DFT results

Compound, Space group, Case, Method, Remark, Result
wet-etch step in which HF(aq) with HCl(aq) cleaves the Si-Si bond of Si(SiH3)F2-SiH3 (cluster model of Si), -, "3 further explicit waters, etchant at 1 mol/L, its parts already together, associative path", r2SCAN-D4/SMD//B3LYP-D4, this method missed its lab check, "ΔG of the reactant complex vs. separated reactants (25 °C) 25.4 kJ/mol; ΔG‡(TS1) vs. separated reactants (Si–F formation + H transfer, 25 °C) 46.1 kJ/mol; ΔG(INT) vs. separated reactants (adduct, 25 °C) 41.8 kJ/mol; ΔG‡ measured from the separated reactants at 25 °C (TS2: Si–Si scission and H transfer) 104.4 kJ/mol; Gibbs energy ΔG of the post-reactive complex relative to the reactants at infinite separation (25 °C) -91.7 kJ/mol"
ordered Hf0.5Zr0.5O2, "Pc, no. 7", "Ti_Hf, polar orthorhombic phase, Hf and Zr in alternate (001) planes, charge -1, spin 1/2, about C1 symmetry, nucleus: O with 2 Zr at 2.11 to 2.22 Å, 1 Ti at 2.14 Å and 1 Hf at 2.23 Å, 2.14 Å from the atom with the most spin", r2SCAN on HSE06 geometries, in a test radical the isotropic part was over 25% off the all-electron value, isotropic hyperfine interaction with the oxygen-17 nucleus 1.62 MHz; b(¹⁷O) in A∥ = a + 2b -1.25 MHz
adsorbate-free Cu(111), -, "Ga atom (bonded to C, and to 3 Cu of the surface) of intact adsorbed GaMe, coverage 1.14 per nm²", PBEsol ΔSCF on r2SCAN+rVV10 geometries, not checked against measurements, "core-level Ga 2p3/2 binding-energy shift (relative to Ga bonded to C in gaseous GaMe, after adding the adsorbate-free surface's work function) -2.81 eV"
Sn single atom + V_Se(top) in free-standing 1T-PtSe2 monolayer, -, -, r2SCAN+rVV10, this method missed its lab check; may not be converged, "E_ads at the most favorable site, referenced to the isolated atom, positive for binding 4.07 eV; transition-state energy relative to the isolated atom, for passage through the sheet -2.28 eV; energy change on moving one Sn atom from the bulk to its most stable site -0.68 eV; transition-state energy of through-layer migration, bulk tin as reference 1.11 eV; energy at the most stable site relative to an adatom on the pristine sheet -2.45 eV; energy of the penetration transition state referenced to the adatom on the pristine sheet -0.66 eV"
clean molybdenum (110) surface, -, "reaction Si(nPr)(OMe)3 → Si(nPr)(OMe)2* + OMe* (Si(nPr)(OMe)3 = trimethoxy(propyl)silane), 1.12 nm² cell, gas at 10 Pa", transition-state theory on rev-vdW-DF2//r2SCAN+rVV10, this method missed its lab check on sticking probabilities; a lower path may exist; the adsorbed molecule has a nearly broken bond, "log10(r_net / s⁻¹) per site at 150 °C, competing reactions neglected 4.3; log10(r_net / s⁻¹) per site at 250 °C, competing reactions neglected 4.3; log10(r_net / s⁻¹) per site at 350 °C, competing reactions neglected 4.2; log10(r_net / s⁻¹) per site at 450 °C, competing reactions neglected 2.5"
lead-doped tetragonal HfO2 (space group P42/nmc) with Pb on 3.12% of its cation sites and compensating vacancies on 1.56% of its O sites, -, "stress-free, one quasi-random Hf31PbO63 cell", HSE06 hybrid DFT, "the same calculation in r2SCAN+rVV10 missed its lab check; the tetragonal cell is distorted, and is tetragonal only on average", mean static relative permittivity at constant strain 28.8; lowest principal static dielectric constant at constant strain 22.3; intermediate principal clamped static permittivity ε^S 31.1; highest principal static relative permittivity at constant strain 33.0
beta-molybdenum disilicide, -, As_i, r2SCAN with HSE06 band edges + a hydrogenic model with r2SCAN's band mass, an unsure finite-size correction; a lower state may be missing; this method missed its lab check, (0/-1) level relative to the valence band maximum 0.00 eV; (0/-1) level's depth below the conduction band minimum 0.54 eV
O-enriched TiN(001)/monoclinic HfO2(010)/TiN(001) heterostructure (O excess of 3.7 nm⁻²), -, "O atom (bonded to 1 H at 0.97 Å, 1 Ti at 2.05 Å and 1 Hf at 2.06 Å; bonded to the added H; 2.0 Å into the monoclinic HfO2(010) from the electrode's outer plane) at interstitial H (2.2 Å into the monoclinic HfO2(010) from the electrode's outer plane) in a stack", PBEsol ΔSCF on r2SCAN geometries, atoms' shifts narrowly missed their lab check; one small model of the interface; the shift's zero is unsure by a few tenths of an eV, "O 1s binding energy shift referenced to the average in defect-free monoclinic HfO2(010) at 3–5.5 Å from the metal 0.90 eV; O 1s ΔBE, initial-state part (ref. mean line 3–5.5 Å from the metal in defect-free m-HfO2(010)) 0.59 eV; final-state term of ΔEB(O 1s) relative to the mean EB at 3–5.5 Å from the metal in defect-free monoclinic HfO2(010) 0.31 eV"
cobalt monosilicide, "P213, no. 198", "C_i, another low site, C next to 3 Co and 3 Si, 1.77 Å from the nearest ideal Si site", PBEsol on rescaled r2SCAN geometries, not checked against measurements, ΔE without ZPE vs. the lowest-energy r2SCAN site (C next to 2 Si and 3 Co) -0.14 eV
Pd2Be, I4/mmm, -, HSE06 hybrid DFT, not checked against measurements, AFS (sum of spin-up and spin-down) 33.1 Å⁻²; average carrier speed at the Fermi level 11.5 ×10⁵ m/s; density of states at the Fermi level 0.223 states/(eV atom)
amorphous SiO2 with 4.1 OH per nm², -, "bis(ethylcyclopentadienyl)ruthenium adsorbed on a full inhibitor layer of tris(dimethylamino)(methyl)silane (bound by SiMe(NMe2)3 + H* → SiC5H15N2* + C2H7N; 1.4 per nm²), 1.45 nm² cell", transition-state theory on r2SCAN+rVV10, not checked against measurements; one patch of a glass that a learned potential made; the slab has a lower form; with estimated vibrations, Arrhenius Ea for molecular desorption at 250 °C 0.79 eV; log10(A_des / s⁻¹) for molecular desorption at 250 °C 18.2; log10 of the rate constant for non-dissociative desorption in s⁻¹ at 150 °C 8.9; log10 of the rate constant for non-dissociative desorption in s⁻¹ at 250 °C 10.7; log10 of the rate constant for non-dissociative desorption in s⁻¹ at 350 °C 11.9
amorphous InGaZnO4 of low density (4.75 g/cm³), -, "O atom (bonded to 2 Ga and 1 Zn at 1.81 to 1.88 Å), defect-free, quenched sample 2", r2SCAN with semicore states, such values missed their lab check; a learned potential made the glass, ¹⁷O quadrupolar coupling constant C_Q 6.26 MHz
O loss from CH3C(O)2CHC(CH3)O* to give acac* + O* on Ru(10-15), -, acac: acetylacetonate, harmonic transition-state theory on r2SCAN+rVV10//rev-vdW-DF2, the same calculation in rev-vdW-DF2 missed its lab check on barriers, decadic logarithm of the forward rate coefficient in s⁻¹ at 200 °C 6.3; decadic logarithm of the forward rate coefficient in s⁻¹ at 300 °C 7.6; decadic logarithm of the forward rate coefficient in s⁻¹ at 400 °C 8.6; log10 of the reverse reaction rate per site in s⁻¹ at unit coverages and 300 °C -1.3
gaseous GeMe(OMe)2, -, name: dimethoxo(methyl)germanium, binary-encounter-Bethe (BEB) theory on Hartree-Fock orbitals with an ωB97M-V threshold, not checked against measurements, total electron-impact ionization cross section at 50 eV 13.3 Å²; total electron-impact ionization cross section at 70 eV 14.3 Å²; total electron-impact ionization cross section at 100 eV 14.2 Å²; total electron-impact ionization cross section at 200 eV 11.5 Å²; total electron-impact ionization cross section at 500 eV 6.84 Å²; total electron-impact ionization cross section at 1000 eV 4.17 Å²
gas-phase reaction HfI4 + Si(OH)(CH3)(OSiH3)2 → Hf(OSi(CH3)(OSiH3)2)I3 + HI, -, second reactant: a molecular model of a silanol beside a methyl; surface modeled: a low-k organosilicate, ωB97M-V//ωB97X-D3(BJ), "another of the model's groups binds in the highest saddle, which may lie too low", "κ_Eckart (highest TS, 100 °C) 1; κ_Eckart (highest TS, 200 °C) 1; κ_Eckart (highest TS, 300 °C) 1; κ_Eckart (highest TS, 400 °C) 1"
gas-phase reaction AlMe(OMe)2 → AlMe(OMe) + OMe, -, -, a collision-limit estimate on ωB97M(2)//PBE0-D3(BJ), not checked against measurements, "log10(k∞,max/s⁻¹) at 200 °C -34.4; log10(k∞,max/s⁻¹) at 300 °C -25.1; log10(k∞,max/s⁻¹) at 400 °C -18.6"
amorphous TiO2 surface with an OH density of 4.1 nm⁻², -, "reaction O-H* + MoO2Cl2 → O-MoO2Cl* + HCl at a full inhibitor layer of (dimethylamino)trimethylsilane (bound by SiMe3(NMe2) + H* → SiC3H9* + C2H7N; 3.4 per nm²), less one molecule per cell,, 1.46 nm² cell, gas at 10 Pa", transition-state theory on optB88-vdW//r2SCAN+rVV10, not checked against measurements; one patch of a glass that a learned potential made; with estimated vibrations, "Ea(from adsorbed state, 400 °C) in the Arrhenius rate law 0.67 eV; log10 of the rate constant from the adsorbed state in s⁻¹ at 400 °C 8.2; common logarithm of the rate coefficient for the reverse process (per second) at 400 °C 8.9; log10 of the probability of reaction per gas-surface collision at 400 °C -4.2"
neutral Cl atom interacting with a neutral Co atom in vacuum, -, "lowest electronic state found, relative to the separate atoms", scalar-relativistic CCSD(T), not checked against measurements, interatomic potential at 0.2 Å 8743.9 eV; interatomic potential at 0.25 Å 5469.9 eV; interatomic potential at 0.3 Å 3573.3 eV; interatomic potential at 0.35 Å 2401.5 eV; interatomic potential at 0.4 Å 1662.4 eV; interatomic potential at 0.45 Å 1191.1 eV
reaction of HF(aq) with the low-k SiOCH model cluster Si(CH3)(OH)2-OSi(OH)3 that cleaves the Si–O bond, -, "3 further explicit waters, etchant at 1 mol/L, associative path", ωB97M-V/SMD//B3LYP-D4, this method missed its lab check, electronic complexation energy (reactant complex minus separated reactants) -56.0 kJ/mol; electronic energy of the first transition state (Si-F bond formation) relative to the separated reactants 2.5 kJ/mol; Eel(adduct intermediate) − Eel(separated reactants) -20.3 kJ/mol; electronic energy ΔEel of the second TS (H transfer with rupture of the Si–O bond) referenced to the infinitely separated reactants -13.9 kJ/mol; electronic energy of the exit-channel complex relative to the separated-reactant asymptote -65.4 kJ/mol
otherwise hydrogen-saturated 2×1 silicon (001) surface, -, "band of the Si-Cl stretch of Cl bonded to Si (the lower in wavenumber of 2 such; 2 modes per cell) at the reacting site after the step SiH2Cl2(g) → SiH2Cl* + Cl* (at the two atoms of one dimer (bare Si and bare C)), 2.4 nm² cell", r2SCAN+rVV10, "the product may have lower forms; less sure, as it couples to atoms that were held", lower end of the band's harmonic frequency range 512 1/cm; ω_harm (highest mode of the band) 538 1/cm
perovskite CaTiO3 with 2 La for Ca and 2 Ga for Ti in 8 formula units, -, "one quasi-random cell, stress-free, space group Pm", r2SCAN+rVV10, not checked against measurements, O contribution to the valence band maximum 0.94; Ti contribution to the conduction band minimum 0.94
monoclinic HfO2, P21/c, "Mo on Hf's site, charge +2", r2SCAN meta-GGA, -, d(Mo–O) to the closest O atom 1.85 angstrom; radial force constant of the shortest Mo–O pair 15.0 eV/Å²; Mo–O distance to the 2nd nearest O atom 1.87 angstrom; radial Mo–O force constant kr (2nd closest neighbouring O atom) 11.4 eV/Å²; Mo–O distance (3rd nearest O atom) 1.96 angstrom; Mo–O stretching force constant for the 3rd nearest O atom 7.2 eV/Å²
polar orthorhombic (Pca21) ZrO2 with Gd on 12.5% of the cation sites and compensating vacancies on 3.12% of the O sites, -, "stress-free, one quasi-random Zr28Gd4O62 cell", r2SCAN+rVV10, not checked against measurements; a more distorted form of the stress-free polar phase is lower, mean high-frequency relative permittivity 4.88
"hydroxylated bixbyite Y2O3(111), with 3.1 bridging OH per nm², after replacing 2.1 OH per nm² by Cl", -, 1.94 nm² cell, HSE06//r2SCAN+rVV10, -, "modification-induced vacuum level shift, measured against the potential deep inside the slab 1.31 eV"